When heavily aluminum-doped 4H-SiC (P6_3mc) with 1.56% silicon-site substitution (7.6×10²⁰ cm⁻³) (r2SCAN cell dimensions of the dopant-free crystal, periodic neutral dopants, h site 4-fold coordinated by C, local point group 3m, spin-orbit effects excluded) is calculated with TASK on r2SCAN geometries (remark: not checked against measurements; another form is close in energy, and other methods may prefer it), the Fermi level penetration into the valence band (rigid bands of the pure host, same hole density) is 0.138 eV and the g(E_F) of the undoped host in the rigid-band model at equal hole concentration is 8.1e+21 per eV per cm³. When the layered Ruddlesden-Popper perovskite Sr₅Ti₄O₁₃ ((001) film clamped to the lattice of SrMoO3, space group Cmc21) is calculated with r2SCAN+rVV10 (remark: not checked against measurements), the strain energy referenced to the fully relaxed, stress-free cell is 141.2 meV per formula unit, the mean in-plane stress σ_∥ (tension positive) is 4.2 GPa and the epitaxial strain (biaxial, positive if tensile) is 1.75 %. When gaseous Ga(PH3) (name: (phosphine)gallium) is calculated with ωB97M-V//ωB97X-D3(BJ), the Ga(4p) character of the attached electron's orbital at the anion's equilibrium geometry is 83 %, the H(1s) character of the attached electron's orbital at the anion's equilibrium geometry is 8 %, the P(3p) character of the attached electron's orbital at the anion's equilibrium geometry is 6 % and the RMS radius of the excess-electron orbital in the relaxed anion is 2.5 Å. When an inhibitor layer of isopropanol (bound by iPrOH → C3H7O* + H*, opening a bond of the surface) on amorphous SiO2 with 4.1 OH per nm² (1.45 nm² cell) is calculated with HSE06-D3(BJ)//r2SCAN+rVV10 (remark: r2SCAN+rVV10 missed its lab check on layers' densities and losses; one more molecule would fit; one patch of a glass that a learned potential made; sensitive to the site; the slab has a lower form; this layer may not form), the reaction energy per added molecule from 0.7 to 1.4 per nm² is -1.17 eV and the reaction energy per added molecule from 1.4 to 2.1 per nm² is -0.45 eV. We ran ωB97M-V//ωB97X-D3(BJ) on gaseous AlCl2(py) (name: dichloro(pyridine)aluminium) (remark: not checked against measurements) and found that its AIE is 5.35 eV. When C(Si)–C(Si) in beta-Si₃N₄ (charge -1, spin 1/2, about C1 symmetry, nucleus: Si with 4 N at 1.72 to 1.76 Å, 2.77 Å from the atom with the most spin) is calculated with r2SCAN on HSE06 geometries (remark: this charge is never the stable one; the isotropic part lacks core polarization), the ²⁹Si Fermi contact term is -56.2 MHz and the silicon-29 dipolar hyperfine coupling constant (A∥ − A_iso)/2 is -3.35 MHz. When Mg(Ti) in rutile TiO₂ (space group P4₂/mnm, #136) (charge -1, spin 1/2, about Cs symmetry, nucleus: Ti with 6 O at 1.84 to 2.08 Å, 2.08 Å from the atom with the most spin) is calculated with r2SCAN on HSE06 geometries (remark: this charge is never the stable one; in a test radical the isotropic part was over 25% off the all-electron value), the ⁴⁷Ti Fermi contact term a_iso is 4.72 MHz and the ⁴⁷Ti anisotropic hyperfine coupling b (A∥ = a + 2b) is -0.22 MHz. We ran B2GP-PLYP-D3(BJ)//ωB97X-D3(BJ) on the gas-phase dissociation CoMe(CO) → CoMe + CO (remark: not checked against measurements; spin-contaminated; an electronic state is unsure) and found that its ΔE_diss(0 K) is 2.26 eV. When an ordered monolayer of the carboxylic acid C7H6O2 (R-COOH → RCOO* + H*, R = phenyl, H* on a surface anion) on clean (001) surface of monoclinic WO₃ is calculated with r2SCAN+rVV10 on rev-vdW-DF2 geometries (remark: this kind of calculation missed its lab check; at one density or more, protons moved, so the layer isn't quite the equation's product), the preferred areal density based on per-molecule energy (1.84 versus 3.69) is 3.69 molecules/nm². When the reaction CH3N(CH)CH2CN(CH3)CH3* → CH3N(CH)CH2CN(CH2)CH3* + H* on Co(0001) is calculated with r2SCAN+rVV10//rev-vdW-DF2 (remark: the same calculation in rev-vdW-DF2 missed its lab check; its magnetic state may differ from rev-vdW-DF2's), the activation energy (E_a) relative to the adsorbed reactant state is 0.99 eV. We ran r2SCAN+rVV10 on polar orthorhombic Hf₀.₅Zr₀.₅O₂ (space group 29) with a cation-site Ti fraction of 9.38% (zero pressure, single Zr₁₅Hf₁₄Ti₃O₆₄ SQS realization, lowest switching path found with all atoms free to move independently, 32 f.u.) (remark: the saddle is unconfirmed) and found that its average volume per cation in the transition-state structure is 33.43 Å³ and its theoretical band gap (at the transition state) is 3.75 eV. We ran RPBE//rev-vdW-DF2 on the reaction MoOCl4* + AlH3* → AlH3Cl* + MoOCl3* on Mo(110) (remark: this method puts whole depositions too far uphill; a bond is so stretched that an adsorbate may be little more than its pieces) and found that its energy of reaction with all species adsorbed separately is -0.65 eV. We ran DFT-r2SCAN on an O atom (bonded to 1 Ga and 2 Zn; 3.15 Å from the defect) at interstitial H (charge -1; as H on metal; nearest metals Zn at 1.6 Å, Zn at 1.7 Å, Zn at 2.4 Å, Zn at 2.8 Å and Ga at 3.5 Å) in a-Ga-Zn-O (cation ratio Ga:Zn = 2:1) (remark: such values missed their lab check; a learned potential made the glass; usually not the lowest form at this charge; includes a lasting rearrangement of the glass) and found that its oxygen-17 quadrupolar coupling C_Q is 5.69 MHz and its η_Q is 0.12. When oxygen at the Σ3 (111)[11̄0] symmetric tilt grain boundary in fcc aluminum (0.83 nm² per solute atom) is calculated with RPBE (remark: the same calculation in r2SCAN missed its lab check), the E_seg at the most stable segregation site, relative to an interstitial site in bulk Al (negative if bound) is -0.01 eV. We ran harmonic transition-state theory on rev-vdW-DF2 on the splitting of surface-bound NH₃ into surface-bound NH₂ and one H adatom on Ru(0001) with C6H5C2H5 preadsorbed at an areal density of 1.3 nm⁻² (1.59 nm² cell, PhEt: ethylbenzene) (remark: this method missed its lab check on clean surfaces' barriers) and found that its log10 of the forward rate constant in s⁻¹ at 200 °C is 1.0, its log10 of the forward rate constant in s⁻¹ at 300 °C is 3.1, its log10 of the forward rate constant in s⁻¹ at 400 °C is 4.6, its common logarithm of the rate constant of the back reaction in s⁻¹ per site, at 300 °C and unit coverages is 1.2 and its log10 of the reactive sticking coefficient at 300 °C, neglecting site blocking by the layer is -4.5. When an In atom (neighbours O at 2.05, 2.15, 2.15, 2.26, 2.31 and 2.36 Å; nearest metal Zn at 3.02 Å; 5.19 Å from the defect) at an O vacancy (charge +1; the missing O was bonded to 1 In and 2 Zn; nearest metals Zn at 1.9 Å, In at 2.0 Å, Zn at 2.4 Å, Zn at 2.8 Å and In at 3.4 Å) in a-InGaZnO (In:Ga:Zn = 1:1:2) is calculated with HSE06 on r2SCAN geometries (remark: not checked against measurements; a learned potential made the glass; this method's Ga and In couplings were 30 to 70% too small in two measured radicals; the isotropic part lacks core polarization; this form is never the stable one in HSE06), the a_iso(¹¹⁵In) is 131 MHz, the smallest-magnitude eigenvalue of the In-115 hyperfine matrix is 128 MHz, the principal ¹¹⁵In hyperfine coupling constant of intermediate magnitude is 128 MHz and the principal value of A(¹¹⁵In) with the largest magnitude is 136 MHz.